Calculated properties

Task: estimate the r2SCAN+rVV10 result for BaZn2As2 (Fddd).
Answer: number of electrons in occupied 4p states per As atom 4.8 and band center ε_4p − E_VBM of occupied As states -2.72 eV

Task: estimate the r2SCAN result for tetragonal Sr2Pd4ZnGe3 (strontium palladium zinc germanide) (P-4m2).
Answer: number of electrons in occupied 4d states per Pd atom 9.4, centroid of the occupied Pd 4d PDOS (E_F = 0) -3.46 eV, number of electrons in occupied 3d states per Zn atom 10, centroid of the occupied Zn 3d PDOS (E_F = 0) -7.48 eV, number of electrons in occupied 4s states per Ge atom 1.6 and centroid of the occupied Ge 4s PDOS (E_F = 0) -8.77 eV

Q: What does r2SCAN+rVV10 give for monoclinic C2H6Br2SSe (P21/c)?
A: The number of electrons in occupied 2p states per C atom is 3.3, the number of electrons in occupied 1s states per H atom is 0.6, the band center ε_1s − E_VBM of occupied H states is -5.54 eV, the number of electrons in occupied 4p states per Se atom is 3.8, the number of electrons in occupied 3p states per S atom is 3.7 and the number of electrons in occupied 4p states per Br atom is 5.4.

Q: What does r2SCAN+rVV10 give for monoclinic As2F7K (P21/c)?
A: The number of electrons in occupied 3p states per K atom is 6.0, the band center ε_3p − E_VBM of occupied K states is -10.42 eV, the number of electrons in occupied 4s states per As atom is 1.6, the band center ε_4s − E_VBM of occupied As states is -6.39 eV, the number of electrons in occupied 4p states per As atom is 1.3 and the band center ε_4p − E_VBM of occupied As states is -4.16 eV.

Q: What does r2SCAN+rVV10 give for monoclinic K3PaU2As6 (potassium protactinium uranium arsenide) (C2/m)?
A: The number of electrons in occupied 5f states per U atom is 2.8, the band center ε_5f − E_VBM of occupied U states is -0.48 eV, the number of electrons in occupied 4s states per As atom is 1.5, the band center ε_4s − E_VBM of occupied As states is -9.31 eV, the number of electrons in occupied 4p states per As atom is 3.7 and the band center ε_4p − E_VBM of occupied As states is -1.32 eV.

Q: What does r2SCAN+rVV10 give for SnS2 (R-3m)?
A: The number of electrons in occupied 5s states per Sn atom is 1.2, the band center ε_5s − E_VBM of occupied Sn states is -7.52 eV, the number of electrons in occupied 5p states per Sn atom is 2.0, the number of electrons in occupied 3p states per S atom is 4.5 and the band center ε_3p − E_VBM of occupied S states is -1.92 eV.

Task: estimate the r2SCAN result for trigonal CsRbHgF6 (cesium rubidium mercury fluoride) (P3m1).
Answer: number of electrons in occupied 5p states per Cs atom 5.9, band center ε_5p − E_VBM of occupied Cs states -4.35 eV, number of electrons in occupied 4p states per Rb atom 6.0, band center ε_4p − E_VBM of occupied Rb states -7.30 eV, number of electrons in occupied 5d states per Hg atom 9.3 and band center ε_5d − E_VBM of occupied Hg states -5.50 eV

Q: What does r2SCAN give for monoclinic Na2Ag2US4 (sodium silver uranium sulfide) (C2/m)?
A: The number of electrons in occupied 4d states per Ag atom is 9.8, the band center ε_4d − E_VBM of occupied Ag states is -4.52 eV, the number of electrons in occupied 6d states per U atom is 2.4, the number of electrons in occupied 5f states per U atom is 2.9, the band center ε_5f − E_VBM of occupied U states is -1.00 eV and the number of electrons in occupied 3p states per S atom is 4.8.

Q: What does r2SCAN give for CaY2Cu6 (P6/mmm)?
A: The number of electrons in occupied 4d states per Y atom is 2.2, the centroid of the occupied Y 4d PDOS (E_F = 0) is -2.38 eV, the number of electrons in occupied 3d states per Cu atom is 9.8 and the centroid of the occupied Cu 3d PDOS (E_F = 0) is -3.18 eV.

Task: estimate the r2SCAN result for monoclinic Ti2RhIrSb2 (titanium rhodium iridium antimonide) (Pm).
Answer: number of electrons in occupied 5s states per Sb atom 1.5, band center ε_5s − E_VBM of occupied Sb states -10.10 eV, number of electrons in occupied 5p states per Sb atom 3.6 and band center ε_5p − E_VBM of occupied Sb states -3.58 eV

Q: What does r2SCAN give for LiCaCoH6 (F-43m)?
A: The number of electrons in occupied 3d states per Co atom is 8.0, the band center ε_3d − E_VBM of occupied Co states is -0.64 eV, the number of electrons in occupied 1s states per H atom is 1.4 and the band center ε_1s − E_VBM of occupied H states is -2.56 eV.

Q: What does r2SCAN+rVV10 give for C4H14MgN2O10P2 (P21)?
A: The number of electrons in occupied 3p states per P atom is 1.5, the band center ε_3p − E_VBM of occupied P states is -5.25 eV, the number of electrons in occupied 2p states per O atom is 5.0 and the band center ε_2p − E_VBM of occupied O states is -2.77 eV.

Q: What does r2SCAN give for cubic intermetallic MgPtAuIn (F-43m)?
A: The number of electrons in occupied 5d states per Pt atom is 9.3, the centroid of the occupied Pt 5d PDOS (E_F = 0) is -3.17 eV, the number of electrons in occupied 5d states per Au atom is 9.7, the centroid of the occupied Au 5d PDOS (E_F = 0) is -5.26 eV, the number of electrons in occupied 5s states per In atom is 1.3 and the centroid of the occupied In 5s PDOS (E_F = 0) is -6.70 eV.

Q: What does r2SCAN+U give for monoclinic KNiOs2O8 (potassium nickel osmium oxide) (C2/m)?
A: The number of electrons in occupied 3p states per K atom is 6.0, the centroid of the occupied K 3p PDOS (E_F = 0) is -13.52 eV, the number of electrons in occupied 3d states per Ni atom is 8.2, the centroid of the occupied Ni 3d PDOS (E_F = 0) is -4.11 eV, the number of electrons in occupied 5d states per Os atom is 5.0 and the centroid of the occupied Os 5d PDOS (E_F = 0) is -6.57 eV.

Task: estimate the r2SCAN result for tetragonal La5Ni2Te (lanthanum nickel telluride) (I4/mcm).
Answer: number of electrons in occupied 5s states per Te atom 1.6, centroid of the occupied Te 5s PDOS (E_F = 0) -12.17 eV, number of electrons in occupied 5p states per Te atom 4.4 and centroid of the occupied Te 5p PDOS (E_F = 0) -4.04 eV

Task: estimate the r2SCAN result for orthorhombic Hg2V2O7 (mercury vanadium oxide) (Pnma).
Answer: number of electrons in occupied 5d states per Hg atom 9.8, band center ε_5d − E_VBM of occupied Hg states -4.88 eV, number of electrons in occupied 3d states per V atom 2.9, band center ε_3d − E_VBM of occupied V states -3.56 eV, number of electrons in occupied 2p states per O atom 4.8 and band center ε_2p − E_VBM of occupied O states -2.71 eV